Computed values

monoclinic Ga2O3, Mg_Ga–V_Ga pair, Ga sites with 4 O at avg. 1.84 Å and 6 O at avg. 2.00 Å, spin moment 1 μB for charge +1 and 2 μB for charge 0, metastable state at charges +1 and 0 by r2SCAN (remark: the same atoms are lower as another defect; may be a broken-symmetry spin state; one charge is never the lowest (negative U); the pair isn't bound at some charges; the carrier changes its orbital on the way; the host also self-traps holes; from an extrapolated curve; such barriers missed their lab check, and real ones can be far lower) => hole capture barrier E_b (classical, CCD, initial charge state q = 0) 0.08 eV, E_b (Marcus), hole capture, q = 0 0.09 eV
4H-SiC, Be_Si–Cl_C pair, C at the h site, Si at the k site, total moment 0 μB for q = +1 and 1 μB for q = 0, metastable geometry for q = +1 by r2SCAN (remark: depends on the cell's size; the carrier changes its orbital on the way; from an extrapolated curve; such barriers missed their lab check, and real ones can be far lower) => classical electron capture barrier at charge +1 from the configuration coordinate diagram 0.00 eV
diamond cubic Si [Fd-3m], S on Si's site next to interstitial O, net spin 1 μB at charge +1 and 0 μB at charge 0, in a metastable form at charge 0 by DD-r2SCAN (remark: the carrier changes its orbital on the way; from an extrapolated curve; such barriers missed their lab check, and real ones can be far lower) => classical electron capture barrier at charge +1 from the configuration coordinate diagram 0.02 eV, Marcus barrier height for electron trapping at the defect with charge +1 0.00 eV
rutile TiO2 [P42/mnm], Hg on Ti's site, net spin 1 μB at charge -1 and 0 μB at charge -2 by HSE06 (remark: one charge is never the lowest (negative U); depends on the cell's size; such barriers missed their lab check, and real ones can be far lower) => classical electron capture barrier at charge -1 from the configuration coordinate diagram 0.88 eV, Marcus barrier height for electron trapping at the defect with charge -1 0.90 eV
monoclinic HfO2 [P21/c], S_O–H_i pair, 3-coordinate O site, mean O–Hf bond length 2.08 Å, spin-only moments 0 μB (charge +3) and 1 μB (charge +2) by r2SCAN (remark: it has rearranged away from the named sites; one charge is never the lowest (negative U); from an extrapolated curve; such barriers missed their lab check, and real ones can be far lower) => classical electron capture barrier at charge +3 from the configuration coordinate diagram 0.24 eV
wurtzite ZnO [P63mc], P_O, N↑ − N↓ equivalent to 0 μB at q = +3 and 1 μB at q = +2, higher-lying local minimum at q = +3 by HISS (remark: the same atoms are lower as another defect; a lower electronic state was found; it has rearranged away from the named sites; one charge is never the lowest (negative U); one vibration describes it poorly; from an extrapolated curve; such barriers missed their lab check, and real ones can be far lower) => classical electron capture barrier at charge +3 from the configuration coordinate diagram 0.73 eV, Marcus barrier height for electron trapping at the defect with charge +3 0.21 eV, E_b (Marcus), hole capture, q = +2 0.00 eV
HfZrO4 [Pc], S on O's site, on the O site with 2 Hf + 1 Zr neighbours at a mean 2.11 Å, net spin 0 μB at charge +2 and 1 μB at charge +1, in a metastable form at charge +1 by HISS (remark: a lower electronic state was found; one charge is never the lowest (negative U); the carrier changes its orbital on the way; one vibration describes it poorly; from an extrapolated curve; such barriers missed their lab check, and real ones can be far lower) => classical electron capture barrier at charge +2 from the configuration coordinate diagram 0.02 eV
cubic GaAs, Be_Ga–V_Ga pair, N↑ − N↓ equivalent to 3 μB at q = -1 and 2 μB at q = -2, higher-lying local minimum at q = -1 by DD-r2SCAN (remark: the spin is unsure; the pair isn't bound at some charges; from an extrapolated curve; such barriers missed their lab check, and real ones can be far lower) => classical electron capture barrier at charge -1 from the configuration coordinate diagram 0.54 eV, Marcus barrier height for electron trapping at the defect with charge -1 0.87 eV, hole capture barrier E_b (classical, CCD, initial charge state q = -2) 0.12 eV, E_b (Marcus), hole capture, q = -2 0.06 eV
w-AlN, Ca_Al–V_Al pair, total spin moment of 0 μB in the 0 charge state and 1 μB in the -1 charge state by HISS (remark: a lower electronic state was found; from an extrapolated curve; such barriers missed their lab check, and real ones can be far lower) => classical electron capture barrier at charge 0 from the configuration coordinate diagram 2.24 eV, hole capture barrier E_b (classical, CCD, initial charge state q = -1) 0.30 eV
baddeleyite (ZrO2), N_i, N↑ − N↓ equivalent to 0 μB at q = +5 and 1 μB at q = +4, higher-lying local minimum at q = +5 by r2SCAN (remark: one charge is never the lowest (negative U); an unsure charge correction; one charge would lose its carrier to a band; the carrier changes its orbital on the way; the host also self-traps holes; such barriers missed their lab check, and real ones can be far lower) => hole capture barrier E_b (classical, CCD, initial charge state q = +4) 0.56 eV
α-GaN, Fe_Ga–In_Ga pair, N↑ − N↓ equivalent to 5 μB at q = 0 and 4 μB at q = -1, higher-lying local minimum at q = -1 by DD-r2SCAN (remark: such barriers missed their lab check, and real ones can be far lower) => classical electron capture barrier at charge 0 from the configuration coordinate diagram 0.00 eV, Marcus barrier height for electron trapping at the defect with charge 0 0.00 eV
zinc-blende BN, V_N, total spin moment of 1 μB in the +2 charge state and 0 μB in the +1 charge state by DD-r2SCAN (remark: such barriers missed their lab check, and real ones can be far lower) => hole capture barrier E_b (classical, CCD, initial charge state q = +1) 0.00 eV, E_b (Marcus), hole capture, q = +1 0.00 eV